Compound, System, Functional, Remark, Result
amorphous InGaZnO4 of low density (5.53 g/cm³), "O atom (bonded to 1 Ga and 2 Zn; 3.42 Å from the defect) at interstitial H (charge +1; as a hydroxyl; nearest metals In at 2.6 Å, Zn at 2.7 Å, In at 2.8 Å, Ga at 3.0 Å and In at 3.1 Å)", HSE06 on r²SCAN geometries, such values missed their lab check; a learned potential made the glass, quadrupole coupling C_Q of ¹⁷O 3.86 MHz
α-cristobalite SiO2(101) surface with 4.9 NH2/nm², "reaction N-H* + ZrCl4 → N-ZrCl3* + HCl (first ligand exchange), lateral cell size 1.63 nm²", transition-state theory on RPBE//r²SCAN+rVV10, "r2SCAN+rVV10 missed its lab check on barriers; the products lie above the transition state; the surface is metastable, as it has a lower form", "log10 of the rate of crossing the barrier in s⁻¹ (from the gas at 1 Torr, per free site, 400 °C) -7.4"
hydroxylated (-111) surface of monoclinic HfO2 with 2.3 terminal and 2.3 bridging OH groups per nm², "C atom (bonded to 2 H, C and P) of intact adsorbed BuPO3H2, areal coverage of 0.76 per square nanometer", HSE06 ΔSCF on r²SCAN+rVV10 geometries, "not checked against measurements; at best metastable, as a reacted form is lower", "core-level C 1s binding-energy shift (relative to C bonded to 2 H, C and P in gaseous BuPO3H2) -0.63 eV"